DFT (r2SCAN) predicts that the zinc beryllium chromium sulfide ZnBeCr4S8 (F-43m) has a volume of 17 Å³ per atom.
DFT (r2SCAN) predicts that the iron boride Fe3B (P6_322) has a largest atomic moment of 2.50 μB, a magnetisation of 1.99 T, a size of the spin polarisation at Fermi level of 48 % and a lead of parallel spins over the best other order of 94.7 meV per magnetic atom. When Fe3B (phase not stated) is measured, the saturation magnetisation is 1.608 T.
r²SCAN+rVV10 gives the rubidium calcium arsenide RbCaAs (F-43m) a volume of 31 Å³ per atom.
DFT (r2SCAN) gives Mn3RhPt4 (Cmmm) a largest atomic moment of 4.01 μB, a magnetisation of 0.45 T, a size of the spin polarisation at Fermi level of 15 % and a lead of parallel spins over the best other order of -128 meV per magnetic atom.
DD-r²SCANH with spin-orbit coupling gives monoclinic Y2O3 a theoretical band gap of 6.7 eV. Experiment gives Y2O3 (Ia-3) a band gap of 5.6 eV (approximate).
DFT (r2SCAN) predicts that the sodium copper cobalt fluoride Na2CuCoF6 (P-1) has a volume of 12 Å³ per atom.
DFT (r2SCAN) predicts that K2BaSrAs2 (P21/m) has an electronic permittivity by r2SCAN of 5.98.
DFT (PBE) predicts that the magnesium hafnium zirconium oxide Mg2Hf3Zr2O12 (P-1) has a volume of 12 Å³ per atom.
DFT (PBEsol) gives Na2(NO2)(NO3) (P1) a density of 2.06 g/cm³.
DFT (PBE) gives the hafnium tantalum vanadium oxide HfTa4VO3 (Pmn2_1) a net moment of 0.0 μB per atom.
r²SCAN+rVV10 predicts that the cesium gadolinium aluminum telluride Cs2GdAlTe4 (I-42m) (remark: the magnetic order is undecided) has a largest atomic moment of 7.05 μB, a magnetisation of 0.26 T and a lead of parallel spins over the best other order of 0.0 meV per magnetic atom.
DFT (PBE) gives Li5AlS4 (I-42m) a density of 1.81 g/cm³ and a cohesive energy of 3.63 eV/atom.